DFT results

With LAK on r²SCAN geometries, we obtain for a Zn atom (bonded to 4 O; 3.41 Å from the defect) at an O vacancy holding one H (charge +1; as H on metal; the missing O was bonded to 2 In and 2 Zn; nearest metals Zn at 1.9 Å, In at 2.1 Å, In at 2.9 Å, Zn at 3.1 Å and Ga at 3.1 Å) in amorphous indium gallium zinc oxide with an atomic ratio of In:Ga:Zn = 3:1:2 (remark: such values missed their lab check; a learned potential made the glass) a quadrupole coupling C_Q of ⁶⁷Zn of 17.0 MHz. Calculations on an O atom (bonded to 4 In; 3.62 Å from the defect) at interstitial H (charge -1; as H on metal; nearest metals Zn at 1.8 Å, In at 1.8 Å, Zn at 3.0 Å, Ga at 3.0 Å and In at 3.0 Å) in amorphous indium gallium zinc oxide with an atomic ratio of In:Ga:Zn = 2:1:2 with r²SCAN (remark: not checked against measurements; a learned potential made the glass; usually not the lowest form at this charge; includes a lasting rearrangement of the glass; without the cell's charged background, about 0.2 eV higher per unit of positive charge; with the core hole its sign may differ) yield an initial-state O 1s binding-energy shift (relative to its element's mean in the defect-free film) of -0.01 eV and an initial-state O 1s binding-energy shift (relative to the same atom without the defect) of -0.03 eV. With B2GP-PLYP-D3(BJ)//ωB97X-D3(BJ), we obtain for gaseous TiHCl2 (name: dichlorohydridotitanium) (remark: not checked against measurements; a ground state's spin is unsure) an adiabatic ionization energy of 8.57 eV. Calculations on interstitial O near the interface of amorphous HfO2 on amorphous SiO2 (0.7 Å into the amorphous SiO2 from interface 2, bonded to 1 Hf + 1 Si at charge 0, bonded to 2 Hf + 1 Si at charge -2) with HISS (remark: one site in one model; shallow levels aren't counted; the defect moves or rebonds away from this site; its depth differs with its charge) yield a stable charge with the Fermi level at the VBM of amorphous HfO2 of 0.00 e and a stable charge with the Fermi level at the CBM of amorphous HfO2 of -2 e. With PBE0-D3(BJ)//ωB97X-D3(BJ), we obtain for the gas-phase ion-pair formation e⁻ + WCl5(NHMe2) → WCl4(NHMe2)⁺ + Cl⁻ + e⁻ (remark: not checked against measurements) a thermochemical threshold energy at 0 K of 6.60 eV. With PBE0-D3(BJ)//ωB97X-D3(BJ), we obtain for gaseous V(NH2)2 (name: diamidovanadium) (remark: not checked against measurements) a vertical ionization energy of 7.20 eV, an adiabatic ionization energy of 6.90 eV and a vertical electron affinity of 0.15 eV. Calculations on a periodic anatase TiO2/ZrO2 (001) heterostructure (alternating 2 and 2 cation layers, stress-free, space group P21/m, axes of the ideal anatase cell with a ≤ b) with LDA (remark: the same calculation in PBEsol on the r2SCAN+rVV10 structure missed its lab check) yield an optical permittivity along a of 5.52, an optical permittivity along b of 5.39 and an optical permittivity along c of 5.11. With GGA-PBEsol, we obtain for ZnO (wurtzite), Mg content 16.7% of cation sites ((0001) layer, +1% biaxial strain, one quasi-random Zn40Mg8O48 structure, lowest polarization-inversion path found with no constraint on the path, 48 formula units) (remark: not checked against measurements) a switching barrier of 53.6 meV per formula unit. Calculations on SiH3(NMe2) adsorbed on bare α-quartz SiO2(0001), closed by siloxane bridges (coverage 0.70 per nm², intact) with r²SCAN+rVV10 (remark: not checked against measurements) yield an adsorption energy (negative if bound) of -0.43 eV. Calculations on the reaction Si-O + H2O → Si-OH + H-O of one molecule with one Si-O bond in CaMgSi2O6 in the amorphous state (for one 1.7 Å Si–O bond chosen for its low-energy transition state, attacked Si coordinated by 5 O, leaving O by 2 Si, Si–O–Si angle 126°) with transition-state theory on r²SCAN+rVV10 (remark: not checked against measurements; a learned potential made the glass; other bonds change too; includes the molecule's move from another atom, where it may react more easily; no tunnelling or back reaction) yield a log10 of the prefactor in s⁻¹ (including the zero-point term, 25 °C) of 14.1, a log10 of the prefactor in s⁻¹ (including the zero-point term, 400 °C) of 13.5 and a log10 of the prefactor in s⁻¹ (including the zero-point term, 900 °C) of 13.4. Calculations on an interstitial O2 molecule in a-InGaZnO of composition In:Ga:Zn = 2:3:1 (mean of sites neighboring voids, ε_F at the CBM, chemical potential set by O2 gas) with HISS (remark: a learned potential made the glass; not checked against measurements, and a related check on crystals missed; without dispersion) yield a formation energy (charge 0) of 1.00 eV, a formation energy (charge -1) of -0.09 eV and a formation energy (charge -2) of -1.20 eV. Calculations on an O atom (neighbours Ga at 1.82 Å (which has 4 O), Ga at 1.87 Å (3 O), Zn at 2.04 Å (5 O); 3.13 Å from the defect) at an O vacancy (charge 0; the missing O was bonded to 1 Ga and 2 Zn; nearest metals Ga at 1.6 Å, Zn at 1.7 Å, Zn at 1.8 Å, In at 3.0 Å and Ga at 3.4 Å) in amorphous indium gallium zinc oxide with an atomic ratio of In:Ga:Zn = 5:1:3 (smeared by 1 eV, energy axis anchored to the peak position measured for ZnO) with LAK with a full core hole on r²SCAN geometries (remark: not checked against measurements; a learned potential made the glass) yield a peak cross-section of the O K-edge absorption (1st of 2 peaks) of 1.32 Mb and a peak cross-section of the O K-edge absorption (2nd of 2 peaks) of 0.51 Mb. Calculations on the first transition state in the aqueous cleavage of the Si-N bond of Si(SiH3)2(NH2)-NHSiH3 (a cluster model of silicon-rich nitride) by acid hydrolysis with H3O⁺ (3 further explicit waters, etchant at 1 mol/L, associative path; at this point: Si-O forms and H transfer) with B3LYP-D4/C-PCM yield a Si-N distance (bond to the leaving group) of 1.740 Å, a magnitude of the imaginary frequency of 547 cm-1, a Si-O distance (forming bond) of 1.903 Å and an angle between the forming bond and the bond to the leaving group of 93 degrees. Calculations on the gas-phase reaction SiCl3I⁻ → SiCl3 + I⁻ with ωB97M-V//ωB97X-D3(BJ) (remark: not checked against measurements) yield a dissociation energy at 0 K of 1.33 eV. Calculations on an As_i center in GaN (atoms exchanged with reservoirs of the pure elements) with r²SCAN with HSE06 band edges (remark: a lower state may be missing; not checked against measurements) yield a formation energy with Fermi level in mid gap of 7.93 eV and a most stable charge with Fermi level in mid gap of 1 e. Calculations on a neutral Lu atom interacting with a neutral Hf atom in vacuum (lowest state identified, spin-unrestricted SCF) with scalar-relativistic r²SCAN yield an expectation value of S² (0.4 Å apart) of 0.99, an expectation value of S² (0.45 Å apart) of 1.76, an expectation value of S² (0.5 Å apart) of 0.76, an expectation value of S² (0.6 Å apart) of 0.76, an expectation value of S² (0.7 Å apart) of 0.75 and an expectation value of S² (0.8 Å apart) of 3.76. Calculations on the O primary knock-on atom (PKA) in HfO2 (monoclinic baddeleyite structure, axes a < b < c, β = 99°, bonded to 4 Hf, 192-atom cell at 0 K, kicked along [-1 0.34 0.28], 20° from pointing at a bonded neighbour, on a line that passes 0.7 Å from the Hf atom 2.0 Å ahead, one trajectory after a recoil of 29.7 eV) with r²SCAN (remark: not checked against measurements) yield an energy stored in the relaxed damage of 4.91 eV. Calculations on Sm-type Li (J ⟂ [-12-10] within the (10-10) surface plane, single crystal, Fuchs-Sondheimer-type diffuse surfaces with p = 0) with r²SCAN + a Boltzmann size-effect model (remark: not checked against measurements) yield a square-wire resistivity at 295 K (5 nm wide) of 32.8 μΩ cm, a square-wire resistivity at 295 K (10 nm wide) of 20.3 μΩ cm and a square-wire resistivity at 295 K (20 nm wide) of 14.2 μΩ cm. Calculations on Ga on Hf's site in HfZrO4 in Pc (polar orthorhombic phase, Hf and Zr in alternate (001) planes, charge 0, spin 1/2, about C1 symmetry, nucleus: O with 1 Hf at 2.03 Å, 1 Ga at 2.05 Å and 1 Zr at 2.15 Å, 2.55 Å from the atom with the most spin) with HSE (remark: a lower, rearranged state exists) yield a principal ¹⁷O hyperfine value (smallest in size) of -0.01 MHz, a principal ¹⁷O hyperfine value (middle in size) of -0.29 MHz, a principal ¹⁷O hyperfine value (largest in size) of -38.3 MHz and a core-polarization part of the isotropic ¹⁷O hyperfine coupling of 10.5 MHz. With rev-vdW-DF2, we obtain for the reaction cyclo[CH2CH2CH2CHCHCH]* → chd* + H* on Al-terminated Al3Ti(110) (chd: 1,3-cyclohexadiene) (remark: this method missed its lab check) an activation barrier from the adsorbed reactant of 1.21 eV. With rev-vdW-DF2, we obtain for the reaction Al(CH3)3F* → Al(CH3)2F* + CH3* on Rh(111) (remark: the path may not begin at the reactant's pose; DFT didn't follow the whole path) a Al-C distance in the transition state (breaking bond) of 2.39 Å, a magnitude of the transition state's imaginary frequency (rigid slab) of 62 cm-1, a net Bader charge on the adsorbate in the transition state of -0.23 e and a zero-point correction to the forward barrier of -0.03 eV. Calculations on gaseous CoCl(OMe2) (name: chloro(dimethyl ether)cobalt) with ωB97M-V//ωB97X-D3(BJ) (remark: not checked against measurements) yield an adiabatic electron affinity (the anion is in loosely held pieces) of 0.36 eV. With LDA on r²SCAN+rVV10 geometries, we obtain for the 180-degree domain wall lying in the (100) plane of tetragonal BaTiO3 (equibiaxial strain of -3% transverse to the polar axis) (remark: not checked against measurements) a wall energy of 36.7 mJ/m². With LDA, we obtain for rutile TiO2 with 2 Zr for Ti in 8 formula units (one quasi-random cell, stress-free, space group P1, the ideal rutile cell's axes a ≤ b) (remark: the same calculation in r2SCAN+rVV10 missed its lab check; the cell is polar, so this may be a frozen ferroelectric's response; undoped rutile TiO2 comes out much too soft) a soft-mode frequency along a of 27 cm-1, a soft-mode frequency along b of 27 cm-1, a soft-mode frequency along c of 192 cm-1, a soft-mode share of the ionic permittivity along a of 0.13, a soft-mode share of the ionic permittivity along b of 0.19 and a soft-mode share of the ionic permittivity along c of 0.68.